First-principles data

| crystal | symmetry | case | functional | remark | result | observed |
|---|---|---|---|---|---|---|
| RbCuF6 | R-3 | - | HSE | - | density 3.466 g/cc; average nearest-neighbour interatomic distance 1.923 Å; a-axis length 7.635 Å; lattice parameter c 7.487 Å; mean bond length between the Cu site and its 6 nearest neighbours 1.763 Å | - |
| Ba4CoAu | C2/m | - | r²SCAN | - | density 4.903 g/cc; average nearest-neighbour interatomic distance 3.043 Å; a-axis length 16.77 Å; b lattice parameter 4.547 Å; lattice parameter c 8.015 Å; conventional-cell β 116.8 deg | - |
| BaAsO₃ | No. 225 | - | HSE | - | density 6.689 g/cc; average nearest-neighbour interatomic distance 2.096 Å; a-axis length 8.025 Å; mean bond length between the As site and its 6 nearest neighbours 2.006 Å | - |
| TaTiVB₃ | No. 44 | - | r²SCAN | - | density 7.748 g/cc; average nearest-neighbour interatomic distance 2.203 Å; a-axis length 3.162 Å; b lattice parameter 4.478 Å; lattice parameter c 9.450 Å; mean bond length between the B site and its 6 nearest neighbours 2.235 Å | - |
| Zr6SiAs2 | P-62m | - | r²SCAN | - | density 6.742 g/cc; average nearest-neighbour interatomic distance 2.783 Å; a-axis length 7.300 Å; lattice parameter c 3.871 Å; mean bond length between the As site and its 9 nearest neighbours 2.890 Å | - |
| Pt₃HfSi₄ | No. 6 | - | GGA-PBEsol | - | density 11.33 g/cc; average nearest-neighbour interatomic distance 2.458 Å; a-axis length 5.396 Å; b lattice parameter 3.568 Å; lattice parameter c 6.889 Å; conventional-cell β 104.4 deg | - |
| Mg4Ag2Au4InGa | P2/m | - | r²SCAN | - | density 9.962 g/cc; average nearest-neighbour interatomic distance 2.766 Å; a-axis length 5.672 Å; b lattice parameter 4.566 Å; lattice parameter c 8.274 Å; conventional-cell β 90.54 deg | - |
| MnPbNaH₆ | No. 216 | - | r²SCAN | - | density 5.020 g/cc; average nearest-neighbour interatomic distance 1.847 Å; a-axis length 7.277 Å; mean bond length between the Mn site and its 6 nearest neighbours 1.638 Å | - |
| CdCs₂Te₂ | No. 72 | - | HSE | - | density 4.511 g/cc; average nearest-neighbour interatomic distance 3.287 Å; a-axis length 8.032 Å; b lattice parameter 15.48 Å; lattice parameter c 7.502 Å; mean bond length between the Te site and its 2 nearest neighbours 2.886 Å | - |
| PbZnCu₂S₄ | No. 40 | - | r²SCAN | - | density 5.303 g/cc; average nearest-neighbour interatomic distance 2.327 Å; a-axis length 7.765 Å; b lattice parameter 7.763 Å; lattice parameter c 10.97 Å; mean bond length between the Pb site and its 4 nearest neighbours 2.607 Å | - |
| antifluorite dipotassium hexachlororhenate | - | +3% uniaxial strain along [001] | HSE | not the ground state | density 3.133 g/cc; average nearest-neighbour interatomic distance 2.612 Å; minimum first-shell distance around K 3.511 Å; largest K–ligand distance in the first coordination shell 3.575 Å; mean transverse strain ε_trans -0.786 % | unstrained K2ReCl6 (Fm-3m): density = 3.34 g/cm³ (298 K) |
| Si₃NbO₈ | No. 65 | - | GGA-PBEsol | - | density 4.818 g/cc; average nearest-neighbour interatomic distance 1.847 Å; b lattice parameter 9.677 Å; lattice parameter c 2.753 Å; mean bond length between the Si site and its 8 nearest neighbours 2.046 Å | - |
| RuAu2O5 | I4mm | - | r2SCAN+D3(BJ) | - | density 8.300 g/cc; average nearest-neighbour interatomic distance 1.896 Å; a-axis length 6.012 Å; lattice parameter c 6.365 Å; mean bond length between the Au site and its 4 nearest neighbours 2.161 Å | - |
| AlRbAsH | No. 186 | - | HSE | - | density 3.354 g/cc; average nearest-neighbour interatomic distance 2.136 Å; a-axis length 4.096 Å; lattice parameter c 12.84 Å; mean bond length between the As site and its 3 nearest neighbours 2.490 Å | - |
| Bi₃Hg₄K | No. 123 | - | r²SCAN | - | density 9.380 g/cc; average nearest-neighbour interatomic distance 3.135 Å; a-axis length 5.742 Å; lattice parameter c 7.885 Å; mean bond length between the Hg site and its 9 nearest neighbours 3.465 Å | - |
| In₂Cu₂AgAu₂ | No. 12 | - | r²SCAN | - | density 11.88 g/cc; average nearest-neighbour interatomic distance 2.676 Å; a-axis length 9.065 Å; b lattice parameter 4.221 Å; lattice parameter c 6.360 Å; conventional-cell β 99.59 deg | - |
| ordered GaP₀.₅Sb₀.₅ | No. 156 | P3m1 order with 38% unlike pairs | r²SCAN | - | density 4.969 g/cc; average nearest-neighbour interatomic distance 2.451 Å; a-axis length 4.086 Å; lattice parameter c 27.01 Å | - |
| Li₅PTe | No. 123 | - | GGA-PBEsol | - | density 2.740 g/cc; average nearest-neighbour interatomic distance 2.655 Å; a-axis length 4.266 Å; lattice parameter c 6.436 Å; mean bond length between the Te site and its 8 nearest neighbours 2.696 Å | - |
| YAl2Hf3C5N | P1 | - | r²SCAN | - | density 8.125 g/cc; average nearest-neighbour interatomic distance 2.097 Å; a-axis length 5.643 Å; b lattice parameter 5.723 Å; lattice parameter c 5.933 Å; mean bond length between the Al site and its 6 nearest neighbours 2.409 Å | - |
| Hf3TiS8 | R-3m | - | rev-vdW-DF2 | - | density 5.320 g/cc; average nearest-neighbour interatomic distance 2.488 Å; a-axis length 7.133 Å; lattice parameter c 17.85 Å; mean bond length between the Ti site and its 6 nearest neighbours 2.457 Å | - |
| Al2Ga2STe5 | Cm | - | r²SCAN | - | density 4.687 g/cc; average nearest-neighbour interatomic distance 2.515 Å; a-axis length 13.78 Å; b lattice parameter 4.085 Å; lattice parameter c 11.95 Å; conventional-cell β 114.6 deg | - |
| CdBe₂BaB₂O₆F₂ | No. 147 | - | HSE | - | density 4.623 g/cc; average nearest-neighbour interatomic distance 1.609 Å; a-axis length 4.676 Å; lattice parameter c 8.030 Å; mean bond length between the Cd site and its 6 nearest neighbours 2.323 Å | - |
| In₂Ni₂Na | No. 12 | - | GGA-PBEsol | - | density 6.305 g/cc; average nearest-neighbour interatomic distance 2.556 Å; a-axis length 10.58 Å; b lattice parameter 3.900 Å; lattice parameter c 4.836 Å; conventional-cell β 102.3 deg | - |
| WSeTe | No. 164 | C2/m order with 10% unlike pairs | r2SCAN+D3(BJ) | - | density 9.428 g/cc; average nearest-neighbour interatomic distance 2.601 Å | - |